Computed values

Task: estimate the DFT (r2SCAN) result for MnSn6 (Cmcm).
Answer: mean atomic volume 26 Å^3/atom